crystal & space group & theory & result \\
\hline
Ti$_{8}$Ge$_{2}$Sb & C2/m, #12 & DFT-r2SCAN & plasma frequency ω$_{p}$ 1.99 eV; rms electron group velocity at E$_{F}$ 1.83 ×10⁵ m/s; resistivity–mean free path product (ρλ) 24.5 ×10⁻¹⁶ Ω m²; smallest intraband plasma frequency 1.66 eV; max. plasma freq. 2.35 eV; product of resistivity and electron mean free path along the most favourable axis 17.3 ×10⁻¹⁶ Ω m² \\
RbFeTaSe$_{3}$ & P2$_{1}$/m, #11 & DFT-r2SCAN & magnitude of m$_{s}$(Fe) with SOC 2.78 Bohr magnetons; magnitude of m$_{s}$(Ta) with SOC 0.48 Bohr magnetons \\